Relaxed structures from a DFT study of these cases:
- Nb in place of one Ru atom in the top plane of the Ru(0001) surface
- Nb in place of one Ru atom 2.1 Å below the Ru(0001) surface
- Nb in place of one Ru atom 4.2 Å below the Ru(0001) surface

They can include metastable forms, forms that only their symmetry keeps from distorting, and reference structures, such as a clean host or a free molecule. Many lattices were held, and may come from another functional. Learned potentials proposed many of the starting structures, and made any amorphous part.

A slab (1 Nb and 53 Ru atoms), relaxed in rev-vdW-DF2 with the first 18 atoms held:
54
Lattice="8.127 0 0 -4.0635 7.0382 0 0 0 24.2" pbc="T T F"
Ru 0 1.564 5.5
Ru 2.709 1.564 5.5
Ru 5.418 1.564 5.5
Ru -1.355 3.91 5.5
Ru 1.354 3.91 5.5
Ru 4.064 3.91 5.5
Ru -2.709 6.256 5.5
Ru 0 6.256 5.5
Ru 2.709 6.256 5.5
Ru 1.355 0.782 7.637
Ru 4.064 0.782 7.637
Ru 6.772 0.782 7.637
Ru 0 3.128 7.637
Ru 2.709 3.128 7.637
Ru 5.418 3.128 7.637
Ru -1.355 5.474 7.637
Ru 1.355 5.474 7.637
Ru 4.064 5.474 7.637
Ru -0.001 1.565 9.755
Ru 2.711 1.564 9.755
Ru 5.418 1.564 9.751
Ru -1.355 3.909 9.751
Ru 1.355 3.908 9.754
Ru 4.065 3.909 9.751
Ru -2.709 6.255 9.755
Ru -0.002 6.257 9.754
Ru 2.711 6.257 9.754
Ru 1.355 0.781 11.932
Ru 4.061 0.784 11.917
Ru 6.777 0.785 11.917
Ru 0 3.123 11.917
Ru 2.71 3.123 11.917
Ru 5.419 3.127 11.943
Ru -1.358 5.475 11.917
Ru 1.355 5.474 11.927
Ru 4.068 5.475 11.917
Ru 0 1.564 14.076
Ru 2.712 1.564 14.076
Ru 5.42 1.571 14.067
Ru -1.36 3.904 14.067
Ru 1.356 3.911 14.053
Ru 4.072 3.904 14.067
Ru -2.708 6.253 14.076
Ru 0.004 6.254 14.053
Ru 2.708 6.254 14.053
Ru 1.355 0.78 16.143
Ru 4.042 0.752 16.124
Ru 6.795 0.753 16.125
Ru 0.036 3.122 16.125
Ru 2.675 3.121 16.125
Ru -1.34 5.506 16.124
Ru 1.356 5.473 16.101
Ru 4.051 5.506 16.125
Nb 5.419 3.127 16.242

A slab (1 Nb and 53 Ru atoms), relaxed in rev-vdW-DF2 with the first 18 atoms held:
54
Lattice="8.127 0 0 -4.0635 7.0382 0 0 0 24.2" pbc="T T F"
Ru 0 1.564 5.5
Ru 2.709 1.564 5.5
Ru 5.418 1.564 5.5
Ru -1.355 3.91 5.5
Ru 1.354 3.91 5.5
Ru 4.064 3.91 5.5
Ru -2.709 6.256 5.5
Ru 0 6.256 5.5
Ru 2.709 6.256 5.5
Ru 1.355 0.782 7.637
Ru 4.064 0.782 7.637
Ru 6.772 0.782 7.637
Ru 0 3.128 7.637
Ru 2.709 3.128 7.637
Ru 5.418 3.128 7.637
Ru -1.355 5.474 7.637
Ru 1.355 5.474 7.637
Ru 4.064 5.474 7.637
Ru 0.003 1.568 9.746
Ru 2.706 1.568 9.745
Ru -1.349 3.91 9.746
Ru 4.058 3.911 9.746
Ru 0.002 6.251 9.745
Ru 2.707 6.251 9.745
Ru 5.418 1.564 9.772
Ru 1.354 3.91 9.758
Ru -2.709 6.256 9.751
Ru 1.354 0.781 11.932
Ru 4.05 0.774 11.904
Ru 6.786 0.774 11.904
Ru -0.008 3.123 11.934
Ru 2.717 3.123 11.934
Ru 5.418 3.144 11.904
Ru -1.356 5.476 11.932
Ru 1.354 5.484 11.934
Ru 4.065 5.476 11.932
Ru 0.014 1.568 14.08
Ru 2.696 1.568 14.08
Nb 5.418 1.565 14.119
Ru -1.344 3.921 14.08
Ru 1.355 3.911 14.061
Ru 4.054 3.921 14.08
Ru -0.004 6.244 14.081
Ru 2.713 6.243 14.081
Ru -2.709 6.257 14.075
Ru 1.355 0.787 16.134
Ru 0.004 3.131 16.13
Ru 2.705 3.131 16.13
Ru -1.352 5.473 16.133
Ru 1.354 5.47 16.131
Ru 4.061 5.473 16.134
Ru 4.045 0.773 16.178
Ru 6.791 0.772 16.178
Ru 5.418 3.15 16.178

A slab (1 Nb and 53 Ru atoms), relaxed in rev-vdW-DF2 with the first 18 atoms held:
54
Lattice="8.127 0 0 -4.0635 7.0382 0 0 0 24.2" pbc="T T F"
Ru 0 1.564 5.5
Ru 2.709 1.564 5.5
Ru 5.418 1.564 5.5
Ru -1.355 3.91 5.5
Ru 1.354 3.91 5.5
Ru 4.064 3.91 5.5
Ru -2.709 6.256 5.5
Ru 0 6.256 5.5
Ru 2.709 6.256 5.5
Ru 1.355 0.782 7.637
Ru 4.064 0.782 7.637
Ru 6.772 0.782 7.637
Ru 0 3.128 7.637
Ru 2.709 3.128 7.637
Ru 5.418 3.128 7.637
Ru -1.355 5.474 7.637
Ru 1.355 5.474 7.637
Ru 4.064 5.474 7.637
Ru 2.709 1.553 9.739
Ru 1.345 3.916 9.739
Ru 4.073 3.915 9.739
Ru 0.005 1.567 9.763
Ru 5.413 1.567 9.763
Ru -1.354 3.912 9.759
Ru -2.707 6.255 9.759
Ru -0.002 6.255 9.759
Ru 2.709 6.251 9.763
Ru 1.342 0.765 11.947
Ru 4.077 0.764 11.947
Ru 6.773 0.782 11.938
Ru -0.022 3.125 11.947
Nb 2.709 3.128 11.938
Ru 5.44 3.125 11.947
Ru -1.355 5.474 11.947
Ru 1.346 5.494 11.947
Ru 4.072 5.494 11.947
Ru 0 1.564 14.082
Ru 2.71 1.558 14.113
Ru 5.419 1.564 14.083
Ru -1.354 3.913 14.098
Ru 1.35 3.913 14.113
Ru 4.07 3.913 14.113
Ru -2.705 6.255 14.098
Ru -0.002 6.255 14.099
Ru 2.71 6.256 14.082
Ru 6.773 0.782 16.144
Ru 2.71 3.128 16.149
Ru 1.345 0.777 16.158
Ru 4.074 0.777 16.158
Ru -0.009 3.122 16.158
Ru 5.428 3.122 16.158
Ru -1.354 5.474 16.152
Ru 1.356 5.485 16.158
Ru 4.064 5.485 16.158
